First-principles data

[SOGGA] delta′-NbN, H_N, 1 in 18: electronic density of states near the Fermi level (within about 0.4 eV) = 0.304 states/eV per atom
[GGA-PBEsol] W2TaHfSi2 (Fmm2): electronic density of states near the Fermi level (within about 0.4 eV) = 0.664 states/eV per atom, G_Hill = 118.3 GPa, Hill-averaged Young's modulus = 303.5 GPa, ν_VRH = 0.282
[vdW-DF-C09] PtIr3Ge4 (Pm), Va_Pt^0, 32-atom cell: electronic density of states near the Fermi level (within about 0.4 eV) = 0.363 states/eV per atom
[r2SCAN+D3(BJ)-ATM] Hf3S3Se2Te (P3m1) (remark: doubtful): electronic density of states near the Fermi level (within about 0.4 eV) = 0.154 states/eV per atom
[HSE06 hybrid DFT] Hf8C4N (R-3m) (remark: doubtful: the average over energy may be far from the value at the Fermi level itself, and can even change the other way): electronic density of states near the Fermi level (within about 0.4 eV) = 0.266 states/eV per atom
[GGA-PBEsol] RuWTi2 (P4/mmm), Pd_Ru, 10% Pd: electronic density of states near the Fermi level (within about 0.4 eV) = 0.757 states/eV per atom
[r2SCAN+SOC] Cu3SbS4 (Pmn21), Br substituting for S (site 2 of 3), 1 in 16: electronic density of states near the Fermi level (within about 0.4 eV) = 0.341 states/eV per atom
[optB88-vdW] Rh4TiCa2As3 (P-4m2), Rh_i^0, 30-atom cell: electronic density of states near the Fermi level (within about 0.4 eV) = 0.584 states/eV per atom
[GGA-PBEsol] U2Pt2In (P4/mbm), Cd substituting for In, 25% Cd (remark: not the ground state): electronic density of states near the Fermi level (within about 0.4 eV) = 2.438 states/eV per atom, spin polarization near EF = 62.55 %, M_tot per cell = 13.75 μ_B, maximum spin magnetic moment on a single atom = 1.539 μ_B
[GGA-PBEsol] MgScZr2C (P4/mmm), In substituting for Mg, 1 in 8: electronic density of states near the Fermi level (within about 0.4 eV) = 0.668 states/eV per atom
[DFT-LDA] CuNiCoSi (F-43m): electronic density of states near the Fermi level (within about 0.4 eV) = 0.606 states/eV per atom
[GGA-PBEsol] AlZn4Cu3Y2 (P-4m2), Al_i^0, 40-atom cell (remark: doubtful: it relaxed to a cell whose proportions differ from the given one's by over 8%): electronic density of states near the Fermi level (within about 0.4 eV) = 0.482 states/eV per atom
[r2SCAN+SOC] Nb4Ta2As3P3 (Imm2), Va_Ta^0 (next to 2 As and 4 P), 48-atom cell: electronic density of states near the Fermi level (within about 0.4 eV) = 0.348 states/eV per atom
[vdW-DF-cx] Cu5Co2 (R-3m): electronic density of states near the Fermi level (within about 0.4 eV) = 0.544 states/eV per atom, spin polarization near EF = -39.63 %, maximum spin magnetic moment on a single atom = 1.572 μ_B
[DFT-LDA] Zr3TaSe8, sheet: electronic density of states near the Fermi level (within about 0.4 eV) = 0.335 states/eV per atom
[r2SCAN+rVV10] CrMo2NbN4 (P3m1), F_N (next to 6 Mo), 1 in 16: electronic density of states near the Fermi level (within about 0.4 eV) = 0.546 states/eV per atom
[GGA-PBEsol] Rb4Fe2S5 (P-1), neutral Fe vacancy (site 2 of 2), 44-atom cell (remark: not the ground state): electronic density of states near the Fermi level (within about 0.4 eV) = 0.437 states/eV per atom, spin polarization near EF = 24.75 %, M_tot per cell = 21.98 μ_B, maximum spin magnetic moment on a single atom = 2.869 μ_B
[vdW-DF-cx] GaV4C3 (P6_3/mmc), S_C (site 1 of 2), 16.7% S: electronic density of states near the Fermi level (within about 0.4 eV) = 0.591 states/eV per atom
[GGA-PBEsol] SiGe17C2 (Cm), middle pair: electronic density of states near the Fermi level (within about 0.4 eV) = 0.134 states/eV per atom, pair interaction energy (negative = attractive) = 0.221 eV
[r2SCAN-L] BiSnLa6 (P4/mmm), Bi_La^0 (next to 2 Bi, 8 La and 2 Sn), 32-atom cell: electronic density of states near the Fermi level (within about 0.4 eV) = 1.205 states/eV per atom
[HSEsol] Au3Sr7 (P6_3mc), Va_Sr^0 (site 3 of 3), 40-atom cell: electronic density of states near the Fermi level (within about 0.4 eV) = 0.630 states/eV per atom
[r2SCAN meta-GGA] BaLaZn4 (P6/mmm), Ca substituting for Ba, 25% Ca: electronic density of states near the Fermi level (within about 0.4 eV) = 0.685 states/eV per atom
[HISS] TiNb2Hf4C7 (Imm2): electronic density of states near the Fermi level (within about 0.4 eV) = 0.173 states/eV per atom
[r2SCAN+SOC] Au7In6Sn2 (R3), Sb substituting for Sn (10-fold site), 1 in 4: electronic density of states near the Fermi level (within about 0.4 eV) = 0.357 states/eV per atom
[HSE06 hybrid DFT] Rh4ZrLa2Sb3 (P-4m2): electronic density of states near the Fermi level (within about 0.4 eV) = 0.529 states/eV per atom
[mBEEF] Ag4AuPd (C2/m): electronic density of states near the Fermi level (within about 0.4 eV) = 0.277 states/eV per atom
[BLYP] ZnRh2Mo (P4/mmm), Zn_Mo^0, 32-atom cell: electronic density of states near the Fermi level (within about 0.4 eV) = 0.593 states/eV per atom
[GGA-PBEsol] NiPt2Cr (I-4m2), Au_Ni, 1 in 8: electronic density of states near the Fermi level (within about 0.4 eV) = 1.171 states/eV per atom, M_tot per cell = 0.000 μ_B, maximum spin magnetic moment on a single atom = 2.368 μ_B
[HSE06 hybrid DFT] Ga3RuMg2 (R-3m), Al_Ga, 1 in 12: electronic density of states near the Fermi level (within about 0.4 eV) = 0.320 states/eV per atom
[r2SCAN+SOC] AuBa2Se (Cmcm), Cl_Se, 1 in 8: electronic density of states near the Fermi level (within about 0.4 eV) = 0.568 states/eV per atom
[GGA-PBEsol] Ti3Cr3CN5 (P3m1), neutral Cr vacancy (site 1 of 3), 48-atom cell (remark: not the ground state; doubtful): electronic density of states near the Fermi level (within about 0.4 eV) = 0.527 states/eV per atom, spin polarization near EF = 23.81 %, M_tot per cell = 14.67 μ_B, maximum spin magnetic moment on a single atom = 2.111 μ_B
[r2SCAN meta-GGA] Mo3VN4 (P-6m2): electronic density of states near the Fermi level (within about 0.4 eV) = 0.353 states/eV per atom